H loss from Si₃H₈* to give SiH₃SiH₂SiH₂* and H* on the Si-terminated (110) facet of Mo₃Si already carrying 14.8 F adatoms per nm², 1.35 nm² cell by harmonic transition-state theory on optB88-vdW//rev-vdW-DF2 (remark: the same calculation in rev-vdW-DF2 missed its lab check on clean surfaces' barriers; the surface itself rearranges; the layer rearranges into a lower form than its reference; it may split as it lands; the layer has a lower arrangement that the search missed; counts from the reactant's rearranged layer; the top may be too high, as its layer is in a higher form than the reactant's; may include a further rebuilding of the surface) → log10 of the rate constant of the forward reaction in s⁻¹ at 200 °C 3.5, log10 of the rate constant of the forward reaction in s⁻¹ at 300 °C 4.8, log10 of the rate constant of the forward reaction in s⁻¹ at 400 °C 5.7
Fe₂O₃(s) (R-3c), etch reaction 1/2 Fe2O3(s) + 3 CH3OH(g) → Fe(OCH3)3(g) + 1.5 H2O(g) by rev-vdW-DF2//r2SCAN+rVV10 (remark: only r2SCAN+rVV10 has a lab check's verdict) → ΔE_overall per atom removed 1.75 eV
C-on-Si substitution near the interface of a nitrided SiO₂ layer on 4H-SiC(11-20), 2.3 Å into the 4H-SiC from interface 1, at a site bonded to 3 C + 1 N, Fermi level at the VBM of 4H-SiC, against graphite and Si by DFT-r2SCAN (remark: one site in one model; not checked against measurements) → formation energy for a defect charge of +1 4.93 eV, formation energy for a defect charge of 0 4.45 eV, formation energy for a defect charge of -1 7.25 eV, formation energy for a defect charge of -2 10.25 eV
gaseous CuF(hfac)⁺, triplet, cation of: fluoro(hexafluoroacetylacetonato)copper by ωB97M-V//ωB97X-D3(BJ) (remark: the singlet is spin-contaminated, so the true gap is probably about twice this; a ground state's spin is unsure) → ΔE_elec(singlet − triplet) 0.02 eV
CH₃F adsorbate on the Si termination of HfSi(210) (axis convention b < c < a) by rev-vdW-DF2 → shortest F–Hf bond length between adsorbate and surface 2.33 angstrom, maximum C-H bond length within the adsorbate 1.10 angstrom, internal C-F bond length of the adsorbate 1.44 angstrom
SiH3SiH2 adsorbed on Co/Si-terminated CoSi(100) precovered with 1.9 (EtCp) per nm², 1.56 nm² cell by rev-vdW-DF2 (remark: this method missed its lab check on clean surfaces) → ΔEf [SiH₄(g)/H₂(g) reference] -2.45 eV
amorphous oxide of In and Zn in the atomic ratio 2:1, O atom (of those within 4 Å) whose 1s level changes most at interstitial H (charge -1) by LAK on r2SCAN geometries (remark: such values missed their lab check; a learned potential made the glass; some sites may ionize in a larger cell; some sites aren't minima in HSE06; some sites include a lasting rearrangement of the glass; most sites probably have a lower form) → ¹⁷O NQCC magnitude abs(C_Q), averaged over the 6 sites where it is bonded to 3 In 4.11 MHz, mean absolute nuclear quadrupole coupling constant C_Q of oxygen-17 across the 10 sites bonded to 3 indium and 1 zinc neighbours 2.52 MHz, ¹⁷O NQCC magnitude abs(C_Q), averaged over the 4 sites where it is bonded to 4 In 2.81 MHz, mean absolute nuclear quadrupole coupling constant C_Q of oxygen-17 across the 3 sites bonded to 1 indium and 2 zinc neighbours 3.95 MHz
pristine wurtzite ZnO(10-10), reaction SiH3(NiPr2) → SiH3* + NiPr2* (dissociative adsorption), 1.34 nm² cell by r2SCAN+rVV10 (remark: not checked against measurements) → adsorption energy before reaction (negative if bound) -1.22 eV